compound & case & theory & shortest bond of Sr (at its best place at the wall) [Å] & Bader charge of Sr (at its best place at the wall) [e] & shortest bond of Sr (in its preferred domain) [Å] & Bader charge of Sr (in its preferred domain) [e] \\
\hline
Sr in place of Hf at the 180° domain wall on (010) in polar orthorhombic (Pca21) HfO2 & with the tetragonal pattern reversed and the polar layers in register, which is locally Pbca, charge -2, defect at (0, 0, 0) of the non-polar parent's cell, one defect per 53 Å² of wall & r2SCAN+rVV10 & 2.27 & 1.58 & 2.26 & 1.58 \\